We ran hybrid DFT (HSE06) on WTeS (F-43m) and found that its magnitude of the largest W magnetic moment within atomic spheres is 0.26 μB. When Hf₃Fe₄Ge₄ (Immm) is calculated with DFT (r2SCAN), the formation energy per atom is -0.41 eV atom⁻¹.